* AlTeS2 (space group R-3m): r2SCAN meta-GGA states at the Fermi level per eV per atom of its element (Al 3p) 0.017, states at the Fermi level per eV per atom of its element (Te 5s) 0.006, states at the Fermi level per eV per atom of its element (Te 5p) 0.98, states at the Fermi level per eV per atom of its element (S 3p) 0.027
* Cu2C5NH4SBr (space group Pc, No. 7): r2SCAN meta-GGA elastic constant (C44) 12.1 GPa, elastic constant (C55) 9.9 GPa, elastic constant (C66) 6.4 GPa, elastic constant (C15) -3.0 GPa, elastic constant (C25) -6.0 GPa, elastic constant (C35) -5.6 GPa
* Sr3Se2S (space group Immm): r2SCAN+rVV10 gap slope with pressure -43.6 meV/GPa, computed gap slope with log volume 2.13 eV, computed least direct gap slope with log volume 1.80 eV, hydrostatic bulk modulus 49.0 GPa
* HfNiPdSn (space group F-43m, No. 216): r2SCAN meta-GGA interband ε2 (3 eV) 14, interband ε2 (5 eV) 14
* C12H10CuN6S2 (space group C2/c, No. 15): r2SCAN+rVV10 shifted to the HSE06 gap computed onset above band gap 0.01 eV, onset of direct absorption at 10 per μm 3.37 eV, direct absorption at 589 nm 0.00 per μm, efficiency of an ideal solar cell 0.5 μm thick by direct absorption 13.0 %
* Ru2TaAl (space group P4/mmm): r2SCAN meta-GGA states at Fermi level with spin-orbit coupling 0.09 per eV per atom, cohesive energy with spin-orbit coupling 6.59 eV/atom
* YSc2MgC (space group P4/mmm, No. 123): r2SCAN meta-GGA electrons per atom (filled shells, Y 4d) 2.3, band centre from the Fermi level (filled shells, Y 4d) -1.44 eV, electrons per atom (filled shells, Sc 3d) 1.8, band centre from the Fermi level (filled shells, Sc 3d) -1.41 eV, electrons per atom (filled shells, C 2p) 3.6, band centre from the Fermi level (filled shells, C 2p) -2.22 eV
* InNbO4 (space group P2/c, No. 13): r2SCAN meta-GGA electrons per atom (filled shells, In 5s) 0.5, band centre from the valence band top (filled shells, In 5s) -4.90 eV, electrons per atom (filled shells, In 5p) 0.7, band centre from the valence band top (filled shells, In 5p) -3.30 eV, electrons per atom (filled shells, Nb 4d) 2.5, band centre from the valence band top (filled shells, Nb 4d) -3.33 eV
* AgGe5Te6 (space group C2/m, No. 12): r2SCAN+rVV10 band centre from the Fermi level (filled shells, Te 5s) -11.32 eV, electrons per atom (filled shells, Te 5p) 4.2, band centre from the Fermi level (filled shells, Te 5p) -2.97 eV
* BaPt2S4 (space group P2_1/m, No. 11): r2SCAN shifted to the HSE06 gap refractive index at 589 nm (perpendicular to the ab plane) 2.97, refractive index at 589 nm (along b) 3.17, refractive index at 589 nm (along a) 3.42
* CaMg9Pd3 (space group C2/m, No. 12): r2SCAN meta-GGA reflectance (450 nm) 63 %, reflectance (550 nm) 78 %, reflectance (633 nm) 82 %, reflectance (650 nm) 82 %
* Sc3Sb2P (space group Fddd): r2SCAN meta-GGA mean Bader basin volume (Sc) 11.7 Å³, mean Bader basin volume (Sb) 36.5 Å³, mean Bader basin volume (P) 30.2 Å³